Simulation summary

MnC10O2N8H8 [P-1, No. 2] by HSE06 hybrid DFT -> calculated band gap 2.58 eV
Tl3CeF6 [P21/c] by r2SCAN+U -> J$_s$ 0.054 T
CaYRh [I4mm, #107] by r2SCAN+rVV10 -> absorption cross section per unit volume of a small sphere in water from 400 to 700 nm 28 μm²/μm³, absorption cross section per unit volume of a small sphere in water from 700 to 1350 nm 7.1 μm²/μm³
GdZn$_2$ [Imma, #74] by r2SCAN meta-GGA -> maximum ρλ over the transport axes 16.0 ×10⁻¹⁶ Ω m², current spin polarisation P 10 %
C4H4N2NiO10V4 [Cmcm] by r2SCAN+rVV10 -> ΔH$_f$ -1.46 eV/atom
Ba$_2$GeSe [Cmcm, #63] by r2SCAN+rVV10 -> ⟨q$_{Bader}$⟩(Ba) 1.30 e, ⟨q$_{Bader}$⟩(Ge) -1.14 e, ⟨q$_{Bader}$⟩(Se) -1.45 e
Ca$_2$Ni$_6$SiB [R$\bar{3}$m, #166] by r2SCAN meta-GGA -> NN Ni–B separation 1.95 Å, NN Ni–Si separation 2.31 Å, NN Ca–Ni separation 2.91 Å
ordered Cs$_{0.75}$Rb$_{0.25}$Br [Cmmm, #65] by r2SCAN+rVV10 -> m$_e$* 0.39 m₀
BaPtZn [Pnma, #62] by r2SCAN meta-GGA -> interband part of Im ε(ω) at a photon energy of 3 eV 11, interband part of Im ε(ω) at a photon energy of 5 eV 4.2
CoGa$_2$Se$_4$ [P$\bar{3}$m1, #164] by r2SCAN+rVV10 -> electric field gradient (EFG) V$_{zz}$ at cobalt nuclei 2.29 ×10²¹ V/m², Co-site field-gradient asymmetry parameter 0.00, magnitude of the Co quadrupole coupling constant 23.2 MHz, highest pure quadrupole resonance frequency of cobalt 4.98 MHz, electric field gradient (EFG) V$_{zz}$ at gallium nuclei -5.66 ×10²¹ V/m², Ga-site field-gradient asymmetry parameter 0.00
PtZn$_5$ [Cmmm, #65] by r2SCAN meta-GGA -> bare Drude plasma energy 7.92 eV, minimum Drude plasma frequency over polarization directions 7.57 eV, position of the lowest plasmon resonance 14.29 eV, −ε$_1$/ε$_2$ at 633 nm 0.58, total solar absorptance of an opaque surface 24 %, visible light transmittance of a 10 nm film 20 %
Tl$_2$AsCl$_5$ [I4mm, #107] by r2SCAN+rVV10 -> m$_e$* 0.75 m₀
Y5Se [Cm] by r2SCAN meta-GGA -> DOS at E$_F$ 0.64 per eV per atom
C$_{15}$H$_{17}$NO$_2$S [P$\bar{1}$, #2] by r2SCAN+rVV10 -> electric field gradient (EFG) V$_{zz}$ at nitrogen nuclei -9.50 ×10²¹ V/m², N-site field-gradient asymmetry parameter 0.35, magnitude of the N quadrupole coupling constant 4.70 MHz, highest pure quadrupole resonance frequency of nitrogen 3.94 MHz, electric field gradient (EFG) V$_{zz}$ at sulfur nuclei 3.72 ×10²¹ V/m², S-site field-gradient asymmetry parameter 0.34
Ca$_5$GeBr$_{12}$ [C2/m, #12] by r2SCAN+rVV10 -> energy above hull (E$_{hull}$) 3 meV/atom, cohesive energy 3.83 eV/atom, calculated density 3.59 g/cc
CdAl$_2$Se$_4$ (cadmium aluminum selenide) [Fd$\bar{3}$m, #227] by r2SCAN meta-GGA -> elastic stiffness constant C$_{11}$ 89.6 GPa, elastic stiffness constant C$_{12}$ 62.2 GPa, elastic stiffness constant C$_{44}$ 47.0 GPa